Calculated properties

formula, symmetry, system, method, remark, result
Cr1 Ni3 Se4 Tl2, No. 115, +1% axial strain in the [001] direction, DFT-r2SCAN, doubtful, magnetic moment 0.38 μB/atom
ScSi2NbTe8, Cm, -, DFT-PBEsol, -, minimum first-shell coordination distance d_min of Si 2.604 Å; longest Si bond length in the first coordination shell 2.728 Å
Ge2 O3, No. 63, -, DFT (LDA), without LO-TO splitting, highest-frequency Γ mode without LO–TO splitting 669 cm-1
Ag1 Bi1 O2, No. 26, "biaxial ε∥ = -1%, (001) plane", PET-OMAD-S+D3(BJ) (machine-learned potential), doubtful: it relaxed to a cell whose proportions differ from the given one's by over 8%, strain energy 1.129 meV/atom; average in-plane stress (tensile positive) -1.306 GPa